Simulation summary

[r2SCAN+rVV10] diamond(100) slab with F surface coverage of 19.8 atoms per square nanometre, built from the bare (2×1) surface with symmetric dimers, simulation cell with a 1.01 nm² cross-section parallel to the surface (remark: a rebuilt layer, which a real surface needn't reach; from a provisional projection; r2SCAN+rVV10's magnetism here may be an artefact; this coverage is unstable against its neighbours, or a lower structure was missed): mean F-C ICOHP (added F bonded to 1 C) = -13.21 eV, mean F-C bond order ICOBI (added F bonded to 1 C) = 0.92